TaWSe4 [P-6m2, #187], neutral Ta monovacancy, 24-atom simulation cell; r²SCAN+rVV10; average outward relaxation of the first-neighbor shell around the defect 0.029 Å; maximum host-atom displacement Δr_max 0.102 Å
SrIr2P2 [P3_2, #145], Ru on the Ir site (site 1 of 2), on 1 of 18 sublattice sites; hybrid DFT (HSE06) (remark: doubtful: it includes the strain energy of another functional's geometry); ΔE_sub 0.28 eV
CdB2GeO6 [R-3, #148]; DFT (r2SCAN); calculated largest spacing between adjacent energy levels near the Fermi level 4.235 eV; calculated energy separation between the highest filled and lowest empty states 4.235 eV
FeRh2Al8(001) [Immm, #71], film thickness 10.7 Å; DFT (r2SCAN) (remark: not the ground state); mean distance to the closest neighbouring atom 2.486 Å; slab thickness between the outermost nuclei 9.352 Å; shortest interatomic distance 2.402 Å